First-principles data

In experiments on unstrained ZrI4 (α, orthorhombic), the density is 4.85 g/cm³. With rev-vdW-DF2, we obtain for zirconium tetraiodide (ZrI4) [P-43m] (-2% (001) biaxial strain) a density of 4.396 g/cc, an average nearest-neighbor distance ⟨d_NN⟩ of 2.690 Å, a smallest first-neighbour distance of zirconium of 2.690 Å, a maximum distance from Zr to its first-shell neighbors of 2.690 Å and a lattice strain Δd/d_0 of the (001) planes of 1.482 %.